Compound, Space group, Functional, Result
tetragonal NbV₂W intermetallic, "P4/mmm, tetragonal", r2SCAN meta-GGA, ⟨q_Bader⟩(Nb) -0.05 e; ⟨q_Bader⟩(V) 0.48 e; ⟨q_Bader⟩(W) -0.91 e
Bi2O3, P21/c, r2SCAN meta-GGA, ⟨q_Bader⟩(Bi) 1.87 e; ⟨q_Bader⟩(O) -1.24 e
monoclinic Ca₈Cu₂Zn intermetallic, "Cm, monoclinic", r2SCAN meta-GGA, ⟨q_Bader⟩(Ca) 1.04 e; ⟨q_Bader⟩(Cu) -2.86 e; ⟨q_Bader⟩(Zn) -2.57 e
Cs2TlFeF6, Fm-3m, r²SCAN+U, ⟨q_Bader⟩(Cs) 0.92 e; ⟨q_Bader⟩(Tl) 0.88 e; ⟨q_Bader⟩(Fe) 2.12 e; ⟨q_Bader⟩(F) -0.81 e
BaFeO3, Cmcm, r²SCAN+U, ⟨q_Bader⟩(Ba) 1.65 e; ⟨q_Bader⟩(Fe) 1.74 e; ⟨q_Bader⟩(O) -1.13 e
tetragonal BaFeP (barium iron phosphide), "P4/nmm, tetragonal", r²SCAN+rVV10, ⟨q_Bader⟩(Ba) 0.88 e; ⟨q_Bader⟩(Fe) 0.47 e; ⟨q_Bader⟩(P) -1.35 e
Ga3AlP4, I-42m, r2SCAN meta-GGA, ⟨q_Bader⟩(Ga) 0.91 e; ⟨q_Bader⟩(Al) 2.19 e; ⟨q_Bader⟩(P) -1.23 e
cubic RhIrCuSn intermetallic, "F4̄3m, cubic", r2SCAN meta-GGA, ⟨q_Bader⟩(Rh) -0.42 e; ⟨q_Bader⟩(Ir) -0.84 e; ⟨q_Bader⟩(Cu) 0.28 e; ⟨q_Bader⟩(Sn) 0.97 e
trigonal AgGaP₂Se₆, "P3̄1c, trigonal", r²SCAN+rVV10, ⟨q_Bader⟩(Ag) 0.38 e; ⟨q_Bader⟩(Ga) 1.10 e; ⟨q_Bader⟩(P) 0.39 e; ⟨q_Bader⟩(Se) -0.38 e
tetragonal KBa₂Ta₃O₁₀ (potassium barium tantalum oxide), "P4/mmm, tetragonal", r2SCAN meta-GGA, ⟨q_Bader⟩(K) 0.91 e; ⟨q_Bader⟩(Ba) 1.59 e; ⟨q_Bader⟩(Ta) 2.95 e; ⟨q_Bader⟩(O) -1.29 e
tetragonal Y₃Pt₁₂Ga intermetallic, "P4/mmm, tetragonal", r2SCAN meta-GGA, ⟨q_Bader⟩(Y) 1.80 e; ⟨q_Bader⟩(Pt) -0.53 e; ⟨q_Bader⟩(Ga) 0.98 e
La2NiGaSi2, Imm2, r2SCAN meta-GGA, ⟨q_Bader⟩(La) 1.48 e; ⟨q_Bader⟩(Ni) -0.67 e; ⟨q_Bader⟩(Ga) -0.57 e; ⟨q_Bader⟩(Si) -0.87 e